low-density a-InGaZnO4 (ρ = 5.24 g/cm³), In atom (bonded to 5 O; 3.95 Å from the defect) at interstitial H (charge -1; as a hydroxyl; nearest metals Ga at 2.4 Å, Zn at 2.8 Å, In at 2.9 Å, Ga at 3.0 Å and Ga at 3.2 Å); r2SCAN (remark: not checked against measurements; a learned potential made the glass; it may ionize in a larger cell; metals trap two of the electrons, and in HSE06 such forms are almost never as stable as charge +1; includes a lasting rearrangement of the glass; without the cell's charged background, about 0.2 eV higher per unit of positive charge; with the core hole its sign may differ); initial-state In 1s binding-energy shift (relative to its element's mean in the defect-free film): 0.51 eV; initial-state In 1s binding-energy shift (relative to the same atom without the defect): 0.07 eV